Computed values

Calculations on Ni4Ir2GaSi [P-4m2, #115] with r²SCAN + SOC yield a magnetocrystalline anisotropy energy per unit volume of 2.11 MJ/m³, a magnetic anisotropy energy (MAE) of 0.63 meV per magnetic atom, an anisotropy field of 16 T, a magnetic hardness parameter √(K/(μ₀M_s²)) of 4.90 and an upper limit of the energy product of 22 kJ/m³. With r²SCAN + SOC, we obtain for Ni4RuPt3 [C2/m] a magnetocrystalline anisotropy energy per unit volume of 4.42 MJ/m³, a magnetic anisotropy energy (MAE) of 0.57 meV per magnetic atom, an anisotropy field of 16 T, a magnetic hardness parameter √(K/(μ₀M_s²)) of 3.43 and an upper limit of the energy product of 94 kJ/m³. With r²SCAN + SOC, we obtain for MnRhGa2 [P4/mmm, #123] a magnetocrystalline anisotropy energy per unit volume of 0.98 MJ/m³, a magnetic anisotropy energy (MAE) of 0.34 meV per magnetic atom, an anisotropy field of 4.1 T, a magnetic hardness parameter √(K/(μ₀M_s²)) of 1.87 and an upper limit of the energy product of 70 kJ/m³. Calculations on KGdTe4 [P4/nbm, #125] with r²SCAN + SOC yield a magnetocrystalline anisotropy energy per unit volume of 0.19 MJ/m³ and a magnetic anisotropy energy (MAE) of 0.24 meV per magnetic atom. Calculations on Co2NiPdAl4 [R-3m] with r²SCAN + SOC yield a magnetocrystalline anisotropy energy per unit volume of -0.0070 MJ/m³ and a magnetic anisotropy energy (MAE) of -0.0022 meV per magnetic atom. With r²SCAN + SOC, we obtain for V4Ru5In [P4/mmm] a magnetocrystalline anisotropy energy per unit volume of 0.46 MJ/m³ and a magnetic anisotropy energy (MAE) of 0.10 meV per magnetic atom. Calculations on NaBaCrH6 [F-43m, #216] with r²SCAN + SOC yield a magnetocrystalline anisotropy energy per unit volume of -0.0009 MJ/m³ and a magnetic anisotropy energy (MAE) of -0.0007 meV per magnetic atom. Calculations on NiCo3As3S5 [R3, #146] with r²SCAN + SOC yield a magnetocrystalline anisotropy energy per unit volume of 0.13 MJ/m³ and a magnetic anisotropy energy (MAE) of 0.035 meV per magnetic atom. With r²SCAN + SOC, we obtain for Sc2MnCu3 [P63/mmc, #194] a magnetocrystalline anisotropy energy per unit volume of -0.080 MJ/m³ and a magnetic anisotropy energy (MAE) of -0.046 meV per magnetic atom. With r²SCAN + SOC, we obtain for SnVF4 [Cmmm, #65] a magnetocrystalline anisotropy energy per unit volume of 0.049 MJ/m³ and a magnetic anisotropy energy (MAE) of 0.029 meV per magnetic atom. Calculations on Sc2HfCo [Cmcm, #63] with r²SCAN + SOC yield a magnetocrystalline anisotropy energy per unit volume of 0.23 MJ/m³ and a magnetic anisotropy energy (MAE) of 0.11 meV per magnetic atom. With r²SCAN + SOC, we obtain for TiVCo2 [P4/mmm, #123] a magnetocrystalline anisotropy energy per unit volume of -0.059 MJ/m³ and a magnetic anisotropy energy (MAE) of -0.0062 meV per magnetic atom. Calculations on Zr3Ti2Sb3 [P63/mcm, #193] with r²SCAN + SOC yield a magnetocrystalline anisotropy energy per unit volume of -0.48 MJ/m³ and a magnetic anisotropy energy (MAE) of -0.25 meV per magnetic atom. With r²SCAN + SOC, we obtain for Ni3Rh4Si [I4/mmm] a magnetocrystalline anisotropy energy per unit volume of 0.15 MJ/m³, a magnetic anisotropy energy (MAE) of 0.030 meV per magnetic atom, an anisotropy field of 1.5 T, a magnetic hardness parameter √(K/(μ₀M_s²)) of 1.71 and an upper limit of the energy product of 12 kJ/m³. With r²SCAN + SOC, we obtain for manganese metatitanate (MnTiO3) [P-1, #2] a magnetocrystalline anisotropy energy per unit volume of 0.053 MJ/m³ and a magnetic anisotropy energy (MAE) of 0.019 meV per magnetic atom. Calculations on Fr2NaMoCl6 [Fm-3m, #225] with r²SCAN + SOC yield a magnetocrystalline anisotropy energy per unit volume of 0.0021 MJ/m³ and a magnetic anisotropy energy (MAE) of 0.0037 meV per magnetic atom. With r²SCAN + SOC, we obtain for Hf5Co4Pt [P4/mmm, #123] a magnetocrystalline anisotropy energy per unit volume of 0.42 MJ/m³ and a magnetic anisotropy energy (MAE) of 0.11 meV per magnetic atom. With r²SCAN + SOC, we obtain for Fe3Ni3Pd2 [Pmmm] a magnetocrystalline anisotropy energy per unit volume of 0.41 MJ/m³, a magnetic anisotropy energy (MAE) of 0.042 meV per magnetic atom, an anisotropy field of 0.72 T, a magnetic hardness parameter √(K/(μ₀M_s²)) of 0.50 and an upper limit of the energy product of 413 kJ/m³. Calculations on FeCo2Ni [I-4m2, #119] with r²SCAN + SOC yield a magnetocrystalline anisotropy energy per unit volume of 0.74 MJ/m³, a magnetic anisotropy energy (MAE) of 0.051 meV per magnetic atom, an anisotropy field of 1.0 T, a magnetic hardness parameter √(K/(μ₀M_s²)) of 0.52 and an upper limit of the energy product of 687 kJ/m³. Calculations on ScFe4Al8 [I4/mmm, #139] with r²SCAN + SOC yield a magnetocrystalline anisotropy energy per unit volume of -0.19 MJ/m³ and a magnetic anisotropy energy (MAE) of -0.054 meV per magnetic atom. Calculations on CrRh6Ga [P4/mmm, #123] with r²SCAN + SOC yield a magnetocrystalline anisotropy energy per unit volume of 0.45 MJ/m³ and a magnetic anisotropy energy (MAE) of 0.31 meV per magnetic atom. With r²SCAN + SOC, we obtain for Nb3Co8Zn [R3m, #160] a magnetocrystalline anisotropy energy per unit volume of 0.14 MJ/m³ and a magnetic anisotropy energy (MAE) of 0.017 meV per magnetic atom. With r²SCAN + SOC, we obtain for CrPd3 [I4/mmm] a magnetocrystalline anisotropy energy per unit volume of 0.96 MJ/m³ and a magnetic anisotropy energy (MAE) of 0.35 meV per magnetic atom. With r²SCAN + SOC, we obtain for Ti4MnPd3 [P4/mmm] a magnetocrystalline anisotropy energy per unit volume of -0.083 MJ/m³ and a magnetic anisotropy energy (MAE) of -0.031 meV per magnetic atom.